Simulation summary

compound  case  method  remark  result
amorphous InGaZnO4  In atom (with a share of the trapped electrons; neighbours O at 2.10, 2.31 and 2.43 Å; nearest metal Zn at 2.64 Å; 2.85 Å from the defect) at interstitial H (charge -1; as a hydroxyl; nearest metals Ga at 2.3 Å, Ga at 2.5 Å, Zn at 2.8 Å, In at 2.9 Å and In at 3.0 Å)  r²SCAN  such values missed their lab check, which had only other elements; a learned potential made the glass; it may ionize in a larger cell; metals trap two of the electrons, and in HSE06 such forms are almost never as stable as charge +1; includes a lasting rearrangement of the glass  quadrupole coupling constant C_Q of ¹¹⁵In -429 MHz; quadrupole asymmetry parameter η 0.53
α-cristobalite SiO2(101) with 4.9 single silanols per nm²  band of the umbrella of CH3 bonded to C (mixed with the wag of CH2 bonded to C and N; 3 modes per cell) at the reacting site after the step O-H* + Hf(NEtMe)4 → O-Hf(NEtMe)3* + HNEtMe, 1.6 nm² cell  r2SCAN+rVV10  such values missed their lab check in r2SCAN+rVV10; the product may have lower forms  intensity-weighted mean harmonic frequency 1387 cm^-1